Calculated properties

Formula; Symmetry; System; Theory; Remark; Lattice strain perpendicular to the (111) planes [%]
cubic GeFe2O4; Fd-3m, No. 227; biaxially strained by -0.75% in the (111) plane; DFT (PBEsol); doubtful; 1.005
cubic Rh4CuZnO8; F-43m, No. 216; biaxially strained by -3.6% in the (111) plane; DFT (PBE); doubtful; 4.118
CsCl-type ZrCu; -; biaxially strained by -1.5% in the (111) plane; DFT-LDA; doubtful; 1.557